Crystal  Symmetry  Theory  Volume per atom [A^3/atom]
AsNS2F6  C2/m, #12  optB88-vdW  15
rubidium lithium oxide RbLi5O6  Imm2, #44  HSE06  11
Lu-Cu-Al compound LuCuAl  P63/mmc, #194  LDA  17
ordered In0.75Ga0.25Sb0.25As0.75  P3m1, #156  r2SCAN  29
ordered GaP0.2As0.4Sb0.4  Imm2, #44  r²SCANh  24
vanadium hafnium tantalum oxide VHfTaO6  P42nm, #102  PBEsol  11
Ag-Cu compound Ag7Cu  Fm-3m, #225  r2SCAN  17
ordered Ge0.25Si0.75  Cmcm, #63  r2SCAN  21